Computed values

InSbSe2 (space group R-3m), (10-11) slab, outermost layer a half layer of In, subsurface Se by r2SCAN+rVV10 → out-of-plane displacement of outer indium atoms (positive away from the slab centre) -0.04 Å
dolomite-type CaCo(CO3)2, (01-12) slab, outermost layer a half layer of O, subsurface C, O, a half layer of O and CaCo by r2SCAN+U → mean in-plane tensile surface stress 0.6 N/m
rutile hafnium(IV) oxide, hafnium self-interstitial by HSE06 (remark: further charges may be stable) → (0/1+) level relative to the valence band maximum 4.78 eV, (0/1+) level's depth below the conduction band minimum 0.85 eV, (3-/0) level relative to the valence band maximum 5.29 eV, (3-/0) level's depth below the conduction band minimum 0.35 eV, (4-/3-) level relative to the valence band maximum 5.29 eV, (4-/3-) level's depth below the conduction band minimum 0.35 eV
Ti4NiC2 (space group Cmcm), (0 1 0) slab, outermost layer a half layer of Ti, subsurface Ti by r²SCAN → out-of-plane displacement of outer titanium atoms (positive away from the slab centre) -0.26 Å
zirconium(IV) oxide, interstitial sodium diffusion, monoclinic, charge state +1 by RPA+ on r2SCAN's orbitals (remark: this method missed its lab check) → migration barrier in the (-1 0 2) plane 2.56 eV
strontium orthogermanate (space group Fddd), (1 1 1) slab, outermost layer Sr, subsurface O, from the bulk band edges by r²SCAN → E_vac − E_VBM 3.80 eV
ErCoGa5 (space group P4/mmm), (1 0 0) slab, outermost layer a half layer of Ga, subsurface ErCoGa2 by r²SCAN → vacuum work function 4.43 eV
MgZn2S3 (space group Cmc21), (1 1 0) slab, outermost layer MgZnS2, subsurface Zn2S2 by r²SCAN → surface energy per unit area 0.58 J m-2